First-principles data

According to DFT (PBEsol), Li4TaV2Mo5N12 in P321 has a net magnetic moment of 0.0 μB/atom.

At the r2SCAN+U level, NiCoIr₂O₆ in Pmn2₁ shows a net magnetic moment of 0.0 μB/atom.

According to r2SCAN+rVV10, Au₂SnO₄ in C2 has a net magnetic moment of 0.0 μB/atom.

At the DFT (r2SCAN) level, LaRuSiO5 in P21 shows a net magnetic moment of 0.0 μB/atom.

At the r2SCAN+rVV10 level, CoTi₂Te₅ in Cmcm shows a net magnetic moment of 0.0 μB/atom.

At the r2SCAN+U level, PtTiF₄ in P1̄ (remark: the magnetic order is undecided) shows a net magnetic moment of 0.0 μB/atom.

According to DFT (r2SCAN), Ag₂CdSnTe₄ in P4̄2m has a net magnetic moment of 0.0 μB/atom.

At the DFT (r2SCAN) level, Sc₂NbO₅ in Pbcn shows a net magnetic moment of 0.0 μB/atom.

At the DFT (r2SCAN) level, LiMgTi₃VN₆ in C2 shows a net magnetic moment of 0.0 μB/atom.

At the r2SCAN+rVV10 level, LaMg2AsS5 in P63/mmc shows a net magnetic moment of 0.0 μB/atom.

According to DFT (r2SCAN), Ti₂V₁₁Al₃ in Pm3̄m has a net magnetic moment of 0.0 μB/atom.

At the r2SCAN+rVV10 level, GeV₂Se₅ in Pm (remark: the magnetic order is undecided) shows a net magnetic moment of 0.3 μB/atom.

According to DFT (r2SCAN), Mg4VO5 in P-3m1 has a net magnetic moment of 0.0 μB/atom.

At the r2SCAN+U+rVV10 level, TiVI₆ in P4₂/m shows a net magnetic moment of 0.0 μB/atom.

According to r2SCAN+rVV10, MoSbS4 in P21/c has a net magnetic moment of 0.0 μB/atom.

At the r2SCAN+rVV10 level, Rh5As2 in P4/mmm shows a net magnetic moment of 0.0 μB/atom.

At the r2SCAN+rVV10 level, Zn3AlSb3 in C2/c shows a net magnetic moment of 0.0 μB/atom.

At the DFT (PBEsol) level, BaTcO₃ in Pm3̄m shows a net magnetic moment of 0.0 μB/atom.

At the hybrid DFT (HSE06) level, Li₄Mn₃Cr(PO₄)₄ in Pm (remark: the magnetic order is undecided) shows a net magnetic moment of 0.0 μB/atom.

At the r2SCAN+rVV10 level, AgAuBr₃ in C2/m shows a net magnetic moment of 0.0 μB/atom.

According to r2SCAN+rVV10, PdScTe₃ in Cm has a net magnetic moment of 0.0 μB/atom.

According to r2SCAN+rVV10, TlFeTe2 in C2/m has a net magnetic moment of 0.0 μB/atom.

At the DFT (r2SCAN) level, AuAl in I4₁/amd shows a net magnetic moment of 0.0 μB/atom.

According to DFT (r2SCAN), Pd5Si2F2 in P1 has a net magnetic moment of 0.0 μB/atom.

At the r2SCAN+rVV10 level, Sc₄As₃ in P4/nmm (remark: the magnetic order is undecided) shows a net magnetic moment of 0.1 μB/atom.

At the r2SCAN+rVV10 level, LiCrTaS₃ in Cm (remark: the magnetic order is undecided) shows a net magnetic moment of 0.0 μB/atom.

At the DFT (r2SCAN) level, NiIr₃Sb₁₂ in R3̄ shows a net magnetic moment of 0.0 μB/atom.

At the DFT (r2SCAN) level, Mn₃CSb in R3̄m shows a net magnetic moment of 0.0 μB/atom.

At the DFT (r2SCAN) level, MnPtCu in Pmmm shows a net magnetic moment of 0.0 μB/atom.

At the DFT (r2SCAN) level, Zr₃MoN₆ in R3 shows a net magnetic moment of 0.0 μB/atom.

According to DFT (r2SCAN), Na₄WO₅ in C2/m has a net magnetic moment of 0.0 μB/atom.

According to DFT (r2SCAN), PdHf₂O₆ in Pnma has a net magnetic moment of 0.0 μB/atom.